## reaction HCl* → Cl* + H* on Si-terminated tetragonal MoSi2(112) precovered with 4.8 Si per nm², 1.24 nm² cell
rev-vdW-DF2 results
Cl–H distance in the transition state, breaking bond: 1.37 Å
magnitude of the imaginary vibrational wavenumber at the saddle point, slab kept rigid: 31 cm⁻¹
net Bader charge of the adsorbate at the transition state: -0.11 e
zero-point vibrational energy correction to the forward reaction barrier: -0.01 eV

## reaction HCl* → Cl* + H* on Al/Ni-terminated NiAl(110) precovered with 8.5 O per nm², 0.94 nm² cell
rev-vdW-DF2 results
remark: the barrier may be too high, as the path starts above the reactants' lowest state; the surface itself rearranges; the layer rearranges into a higher form than its reference, and a lower one may exist
Cl–H distance in the transition state, breaking bond: 1.38 Å
magnitude of the imaginary vibrational wavenumber at the saddle point, slab kept rigid: 35 cm⁻¹
net Bader charge of the adsorbate at the transition state: -0.15 e
zero-point vibrational energy correction to the forward reaction barrier: -0.04 eV